Computed values

the aqueous cleavage of the Ge-Si bond of GeH2(SiH3)-SiH3 (a cluster model of SiGe) by NH3, 3 further explicit waters, etchant at 1 mol/L, direct path with no adduct by LC-ωPBE-D3(BJ)/SMD//B3LYP-D4 (remark: this method missed its lab check; no saddle was found, so a constrained structure stands in for it) => ΔG(TS1) vs. separated reactants (Ge-N forms, Ge-Si breaks, 25 °C) 178.6 kJ/mol
gaseous [AlCl2(OtBu)]2 by PBE0-D3(BJ) => electric dipole moment 0.00 D, highest occupied molecular orbital (HOMO) energy -8.71 eV, theoretical H-L gap 8.24 eV, ZPE 689.3 kJ/mol, S° at T = 298 K 629 J/(mol K), harmonic wavenumber of the strongest infrared band 924 cm⁻¹
HfO2 glass, one H2 molecule, at one supercell's bottleneck, with a closest H–O contact of 1.70 Å and its centre 1.46 Å from the nearest atom of the empty host by rev-vdW-DF2 on r2SCAN+rVV10 geometries (remark: not checked against measurements; a learned potential made the glass; bonds of the glass change; for the intact gas, which may also react with the glass; the gas reacts beyond the saddle; a lower path may be missing) => gas permeation barrier, taken as the maximum insertion energy along the easiest path through the glass with respect to the free gas 2.61 eV, bottleneck energy of the easiest diffusion path through the glass, relative to the most stable site 1.78 eV
Fe [Im-3m], N at a vacancy trap site, FM state, N 5-fold coordinated to Fe by PBEsol on rescaled RPBE geometries (remark: not checked against measurements) => ZPE-uncorrected E_bind(N_i–vacancy) with attraction taken as positive 1.19 eV, E_b(N–vacancy) for interstitial N (positive = attractive, incl. RPBE ZPE) 1.19 eV
SiHCH3 adsorbed at the (011) face of IrSi with Si termination (axis convention b < a < c) by optB88-vdW//rev-vdW-DF2 (remark: the same calculation in rev-vdW-DF2 missed its lab check) => ΔE_f (vs. CH4(g), SiH4(g), H2(g)) -1.14 eV
two-atom system of uncharged Cr and Ta in free space, ΔE = E_pair − ΣE_atom, lowest electronic state identified by scalar-relativistic r2SCAN (remark: not checked against measurements) => two-body interaction energy at 0.7 Å separation 649.3 eV, two-body interaction energy at 0.8 Å separation 362.1 eV, two-body interaction energy at 0.9 Å separation 205.9 eV
H–Si(110) (every top-layer Si singly H-terminated), AsH3 adsorbed, lateral cell area 1.25 nm², under 10 Pa of gas by transition-state theory on ωB97M-V//r2SCAN+rVV10 (remark: not checked against measurements) => log10 θ_mol,eq (fractional, non-reactive) at 250 °C -8.7
gaseous GeHBr⁺, doublet, cation of: bromogermylene by ωB97X-D3(BJ) => ω_harm (mode 1 of 3, numbered by increasing wavenumber) 375 cm⁻¹, ω_harm (mode 2 of 3, numbered by increasing wavenumber) 563 cm⁻¹, ω_harm (mode 3 of 3, numbered by increasing wavenumber) 1945 cm⁻¹